{"compound": "ZnPt6Li", "space_group": "P4/mmm", "method": "PBEsol", "average DOS within approximately ±0.2 eV of the Fermi level [states/eV per atom]": 0.689}
{"compound": "Hf3Te4", "space_group": "R-3m", "system": "+0.75% (0001) biaxial strain", "method": "PBE+D3(BJ)", "average DOS within approximately ±0.2 eV of the Fermi level [states/eV per atom]": 0.769, "avg. in-plane stress (+ = tension) [GPa]": 0.711}
{"compound": "TiReSe4", "space_group": "P-6m2", "method": "LDA", "average DOS within approximately ±0.2 eV of the Fermi level [states/eV per atom]": 0.760, "largest atomic spin magnetic moment [μ_B]": 0.001}
{"compound": "Sn2InAg", "space_group": "P-6m2", "method": "LDA", "remark": "doubtful", "average DOS within approximately ±0.2 eV of the Fermi level [states/eV per atom]": 0.446}
{"compound": "PdPt3GeSi3", "space_group": "Pm", "method": "PW91", "average DOS within approximately ±0.2 eV of the Fermi level [states/eV per atom]": 0.249}
{"compound": "PdCd", "space_group": "P-6m2", "system": "on the lattice of AgCd", "method": "PBEsol", "average DOS within approximately ±0.2 eV of the Fermi level [states/eV per atom]": 0.463, "average Fermi velocity [10⁵ m/s]": 7.204}
{"compound": "LaLiGa3", "space_group": "I-4m2", "system": "on the lattice of LaCuGa3", "method": "PBEsol", "average DOS within approximately ±0.2 eV of the Fermi level [states/eV per atom]": 0.304}
{"compound": "VGe2Sb", "space_group": "R3m", "system": "+3.6% (0001) biaxial strain", "method": "PBEsol", "average DOS within approximately ±0.2 eV of the Fermi level [states/eV per atom]": 0.820, "average Fermi velocity [10⁵ m/s]": 2.315, "energy relative to the unstrained structure [meV per atom]": 17.47, "avg. in-plane stress (+ = tension) [GPa]": 3.873}
{"compound": "NbFeCa2O6", "space_group": "P4/mmm", "method": "r²SCAN", "average DOS within approximately ±0.2 eV of the Fermi level [states/eV per atom]": 0.134, "spin polarization near E_F [%]": -34.43, "largest atomic spin magnetic moment [μ_B]": 4.009}
{"compound": "LiAg2Al", "space_group": "Fm-3m", "method": "PBE", "average DOS within approximately ±0.2 eV of the Fermi level [states/eV per atom]": 0.279, "average Fermi velocity [10⁵ m/s]": 12.02}
{"compound": "MgTl2C2", "space_group": "P-3m1", "method": "rSCAN", "average DOS within approximately ±0.2 eV of the Fermi level [states/eV per atom]": 0.263}
{"compound": "hexagonal close-packed lutetium", "system": "uniaxial strain ∥ [0001]: -2.25%, transverse dimensions constant", "method": "PBEsol", "average DOS within approximately ±0.2 eV of the Fermi level [states/eV per atom]": 1.634, "average Fermi velocity [10⁵ m/s]": 3.164}
{"compound": "Bi2Ag4Na", "space_group": "R-3m", "method": "WC", "average DOS within approximately ±0.2 eV of the Fermi level [states/eV per atom]": 0.283}
{"compound": "ZrTaF6", "space_group": "Fm-3m", "method": "PW91", "average DOS within approximately ±0.2 eV of the Fermi level [states/eV per atom]": 0.844}
{"compound": "BiHg2", "space_group": "P6/mmm", "method": "LAK", "remark": "doubtful", "average DOS within approximately ±0.2 eV of the Fermi level [states/eV per atom]": 0.490}
{"compound": "ZrSc2As2Se2", "space_group": "Pmmm", "method": "PBE", "average DOS within approximately ±0.2 eV of the Fermi level [states/eV per atom]": 0.390}